Computed values

Formula & Space group & System & Theory & Remark & Substitutional energy [eV] \\
\hline
Si-III & - & Ga_Si, 1-in-32 replacement & DFT (PBE) & - & 0.39 \\
ordered Sc0.6In0.4N & R-3m, no. 166 & Cd_In, 1-in-6 replacement & SevenNet-0+D3(BJ) (machine-learned potential) & - & 0.44 \\
SnZnTe2 & R3m, no. 160 & In_Zn, 1-in-7 replacement & MACE-MPA-0+D3(BJ) (machine-learned potential) & - & 0.07 \\
Na3PSe4 & P-42_1c, no. 114 & Ge_P, 1-in-4 replacement & SevenNet-0 (machine-learned potential) & - & -0.27 \\
KI & Immm & Se substituting for I, under -2.25% of biaxial strain in the (110) plane, 1 in 16 & DFT (LDA) & doubtful: it includes the strain energy of another functional's geometry & 3.34 \\
ZrAg5Sn2 & Pmm2 & Bi substituting for Sn (site 1 of 2), 1 in 8 & DFT (r2SCAN) & - & 0.48 \\
YSc2InN4 & I-4m2, no. 119 & Zr_Y, 1-in-4 replacement & DFT (r2SCAN) & doubtful: it includes the strain energy of another functional's geometry & -0.14 \\
SnSi6Ge7 & R3, no. 146 & Bi_Ge (site 3 of 3), 1-in-21 replacement & SevenNet-0 (machine-learned potential) & - & 1.12 \\
La2Mg17 & R-3m, no. 166 & Lu_La, 1-in-4 replacement & rev-vdW-DF2 & doubtful: it includes the strain energy of another functional's geometry & 1.34 \\
Bi2Te3 & - & S_Te (6-fold site) in a sheet, 1-in-21 replacement & optB86b-vdW & doubtful: it includes the strain energy of another functional's geometry & -0.35 \\
orthorhombic PbCl2 & - & In_Pb, 1-in-8 replacement & DFT (PBEsol) & - & 1.26 \\
ordered Mg0.375Zn0.625O & Imm2, no. 44 & Cd_Mg (site 2 of 3), 1-in-6 replacement & DFT (PBE) & - & 3.55 \\